DFT results

PBEsol run on a-SiO2 surface at a coverage of 4.1 OH/nm², band of the rock of CH3 bonded to Si (mixed with the motion of the slab's own bonds; the 3rd highest in wavenumber of 3 such; one mode per cell) at the reacting site after the step O-H* + SiMe3Cl → O-SiMe3* + HCl, A_cell = 1.5 nm² (remark: not checked against measurements; one small patch, and a learned potential made the glass; the product may have lower forms; less sure, as it couples to atoms that were held; rough, from few k-points) finished: infrared intensity (per cell, summed over both in-plane directions) = 160 km/mol